Computed values

1. GaAlO2 in R-3m, (0001) surface: DFT (r2SCAN) (remark: may be polar) surface energy 1.9 J/m²
2. LaCo2Ge2 in #139, (0 0 1) face: DFT (r2SCAN) surface energy 1.3 J/m²
3. Zr2Co2In in P4/mbm, (210) surface: DFT (r2SCAN) surface energy 1.9 J/m²
4. Sr2Rh2Sb in #15, (1 1 -1) face: r2SCAN+rVV10 surface energy 1.0 J/m²
5. ErIrSn in #189, (20-21) face: DFT (r2SCAN) surface energy 1.4 J/m²
6. barium metatitanate in #38, (1 0 0) face: r2SCAN+rVV10 surface energy 1.3 J/m²
7. BaPdBi in P-6m2, (11-21) surface: DFT (r2SCAN) surface energy 0.6 J/m²
8. KCdAsO4 in #62, (2 1 0) face: DFT (r2SCAN) surface energy 0.6 J/m²
9. Na3Fe5O9 in #15, (0 1 0) face: DFT (r2SCAN) surface energy 0.6 J/m²
10. Sc2In3 in #83, (1 2 1) face: DFT (r2SCAN) surface energy 0.9 J/m²
11. Cu2GaTe3 in #9, (3 3 -1) face: r2SCAN+rVV10 surface energy 0.6 J/m²
12. NaGdBr4 in #13, (0 1 0) face: r2SCAN+rVV10 surface energy 0.2 J/m²
13. Y16PdAl15O48 in #2, (1 1 -1) face: DFT (PBEsol) (remark: may be polar) surface energy 1.5 J/m²
14. SnVO4 in #65, (0 2 1) face: DFT (r2SCAN) surface energy 0.8 J/m²
15. Ag2C3Se3 in #2, (1 2 1) face: DFT (r2SCAN) surface energy 0.3 J/m²
16. BaMg5Cu2 in #71, (0 0 1) face: DFT (r2SCAN) surface energy 0.7 J/m²